DFT results

According to transition-state theory on RPBE//r²SCAN+rVV10, the reaction (O)2GaMe* + H2O → (O)2Ga(OH)* + CH4 (co-reactant's ligand exchange; following O-H* + GaMe3 → O-GaMe2* + CH4 and then O-H* + O-GaMe2* → (O)2GaMe* + CH4; the grafted Ga is bonded to two O of the surface) on OH-functionalized amorphous SiO₂ (4.1 groups/nm²) (1.45 nm² cell) (remark: r2SCAN+rVV10 missed its lab check on barriers; one patch of a glass that a learned potential made) has a log10 reaction rate (s⁻¹ per free site, from the gas, 1 Torr, 200 °C) of -7.5, a log10 reaction rate (s⁻¹ per free site, from the gas, 1 Torr, 300 °C) of -5.8, a log10 reaction rate (s⁻¹ per free site, from the gas, 1 Torr, 400 °C) of -4.6, a lg(k/s⁻¹) for passage over the barrier from the adsorbed state at 100 °C of -8.2, a lg(k/s⁻¹) for passage over the barrier from the adsorbed state at 200 °C of -3.8 and a lg(k/s⁻¹) for passage over the barrier from the adsorbed state at 300 °C of -0.8.